Calculated properties

Crystal  Symmetry  System  Functional  Remark  Result
GaKS2  I4/mcm  -  HSE06  -  density 3.031 g/cm³; mean distance to the nearest neighbour 2.514 Å; lattice constant a 7.781 Å; lattice constant c 6.259 Å; mean distance from the S site to its 2 nearest neighbours 2.309 Å
Sc2GeSe  R-3m  -  HSE12  -  lowest optical phonon at the zone centre (negative if imaginary) 141.4 cm⁻¹
AgAu3Mg2Y2  I4mm  -  HSE06  -  lowest optical phonon at the zone centre (negative if imaginary) 41.94 cm⁻¹
V2CuAl  I4/mmm  -  MS-B86bl  -  density of states within about 0.2 eV of the Fermi level 0.692 states/eV per atom; mean Fermi velocity 3.594 10⁵ m/s
TiAl3-type InPd3  I4/mmm  -  PET-OMAD-S (machine-learned potential)  -  volume 15.7 Å³/atom
ordered In0.5Ga2.5N2As  P1  -  PET-OMat-S (machine-learned potential)  without LO-TO splitting  top optical phonon 560 cm-1
LuSe4Ta  P2/c  -  MACE-MPA-0 (machine-learned potential)  -  energy of formation -1.02 eV/atom
CaS2Se2Zn3  R3m  -  MACE-MPA-0+D3(BJ) (machine-learned potential)  without LO-TO splitting  top optical phonon 324 cm-1
CuInSiSe4  I-4  -  r2SCAN  -  density 4.917 g/cm³; mean distance to the nearest neighbour 2.356 Å; lattice constant a 5.834 Å; lattice constant c 10.37 Å; mean distance from the In site to its 4 nearest neighbours 2.616 Å
BaVPO6  P312  -  r2SCAN  -  energy of formation -2.59 eV/atom
Al3BGaP5  R3m  (0001) biaxial strain, ε = +1%  r2SCAN  -  calculated band gap 1.10 eV
Hf4Nb3  I4/mmm  -  PBEsol  -  density of states within about 0.2 eV of the Fermi level 1.667 states/eV per atom; shear modulus (Hill average) 23.35 GPa; Young's modulus (Hill average) 66.01 GPa; elastic constant C11 152.6 GPa; elastic constant C12 108.1 GPa; elastic constant C13 122.5 GPa